r2SCAN+SOC run on Sc2ZrS3 (P6_3/mmc), neutral Zr vacancy, relative to the pure elements, supercell of 36 atoms (remark: doubtful: it includes the strain energy of another functional's geometry) finished: energy of formation = 1.05 eV
r2SCAN+SOC run on Hf3PtS8, neutral Pt-on-Hf antisite (site 1 of 2) in a sheet, 36-atom cell, from the pure elements (remark: doubtful: it includes the strain energy of another functional's geometry) finished: energy of formation = 4.19 eV
r2SCAN+D3(BJ) run on In3Ga5Se6S2 (P3m1), neutral S-on-In antisite defect (site 1 of 3), relative to the pure elements, supercell of 48 atoms finished: energy of formation = 2.55 eV
GGA-PBEsol run on Sc3GaO (P6_3/mmc), neutral Ga vacancy, relative to the pure elements, supercell of 30 atoms finished: energy of formation = 4.10 eV
optB88-vdW run on Ta4Cu3 (P6/mmm), neutral Cu-on-Ta antisite defect (14-fold site), copper-rich, 28 atoms/cell (remark: doubtful: it includes the strain energy of another functional's geometry) finished: energy of formation = 0.79 eV
HSE run on Sr2CoNbO6 (Fm-3m), neutral interstitial O, relative to the pure elements, supercell of 40 atoms (remark: doubtful: it includes the strain energy of another functional's geometry) finished: energy of formation = 2.13 eV
DFT-LDA run on Cs4ZnAs2 (R-3m), neutral Cs vacancy (4-fold site), 28-atom cell, from the pure elements (remark: doubtful: it includes the strain energy of another functional's geometry) finished: energy of formation = 1.70 eV
GGA-PBEsol run on CsRbCa2Bi2 (P4mm), neutral interstitial Bi, relative to the pure elements, supercell of 24 atoms finished: energy of formation = 1.03 eV
r²SCAN run on Ni3GeSi2 (P2_1/m), neutral Ge-on-Ni antisite defect (next to 2 Ge, 4 Ni and 4 Si), relative to the pure elements, supercell of 24 atoms finished: energy of formation = 3.68 eV
r²SCAN run on RuRhCo (I4mm), neutral Rh vacancy, relative to the pure elements, supercell of 27 atoms finished: energy of formation = 2.21 eV
GGA-PBEsol run on LiCa2RuO6 (P21/c), neutral Li-on-Ru antisite, 40-atom cell, from the pure elements finished: energy of formation = 6.49 eV
r2SCAN+rVV10 run on Ge8S3Se5 (P1), neutral S-on-Se antisite defect (site 3 of 4), relative to the pure elements, supercell of 32 atoms finished: energy of formation = -0.24 eV
rev-vdW-DF2 run on HfMoSb (I4/mmm), neutral Mo-on-Hf antisite defect, relative to the pure elements, supercell of 30 atoms (remark: doubtful: it includes the strain energy of another functional's geometry) finished: energy of formation = 2.00 eV
r²SCAN run on Ni5SiSe2, neutral Se vacancy in a sheet, relative to the pure elements, supercell of 32 atoms finished: energy of formation = 2.16 eV
WC run on Si8Ge3Sn5 (P1), neutral Si vacancy (site 1 of 8), relative to the pure elements, supercell of 32 atoms (remark: doubtful: it includes the strain energy of another functional's geometry) finished: energy of formation = 1.43 eV
GGA-PBEsol run on Li4RuH6 (R-3c), neutral Li vacancy (6-fold site), relative to the pure elements, supercell of 44 atoms finished: energy of formation = 2.79 eV